Formula, System, Functional, Remark, Result
α-cristobalite SiO2(101) with 4.9 Si-H per nm², "etch step (*O)3SiH + H2O(g) → (*O)2SiH(OH) + *OH (H2O breaking the Si-O back bond), 1.63 nm² cell", transition-state theory on HSE06-D3(BJ)//r2SCAN+rVV10, r2SCAN+rVV10 missed its lab check on barriers, log10(r/s⁻¹) for barrier crossing per vacant site from the gas at 1 Torr and 25 °C -19.0; log10(r/s⁻¹) for barrier crossing per vacant site from the gas at 1 Torr and 250 °C -9.9; log10(r/s⁻¹) for barrier crossing per vacant site from the gas at 1 Torr and 600 °C -4.9; decadic logarithm of the barrier-crossing rate constant in s⁻¹ from the adsorbed state at 25 °C -12.3; decadic logarithm of the barrier-crossing rate constant in s⁻¹ from the adsorbed state at 250 °C -2.1
"Si(100)-(2×1), with one H on each dimer atom", "etch step (*Si)2(*SiH)Si• + CH3F(g) → (*Si)2(*SiH)SiF + CH3(g) (the dangling bond taking F from CH3F), 1.18 nm² cell", transition-state theory on RPBE//r2SCAN+rVV10, r2SCAN+rVV10 missed its lab check on barriers; semilocal DFT tends to lower or remove radicals' barriers, log10(r/s⁻¹) for barrier crossing per vacant site from the gas at 1 Torr and 25 °C -11.3; log10(r/s⁻¹) for barrier crossing per vacant site from the gas at 1 Torr and 250 °C -4.8; log10(r/s⁻¹) for barrier crossing per vacant site from the gas at 1 Torr and 600 °C -1.0